monoclinic ordered PtGe0.25Si0.75 (space group Pm) by DFT (r2SCAN) => density of states within about 0.2 eV of the Fermi level 0.223 states/eV per atom
tetragonal CrGaMn2N (space group P4/mmm), -3% biaxial strain in the (001) plane by DFT (LDA) => density of states within about 0.2 eV of the Fermi level 0.932 states/eV per atom, spin polarisation near the Fermi level 12.21 %, largest spin moment on one atom 0.805 μB, mean in-plane stress, positive in tension -21.48 GPa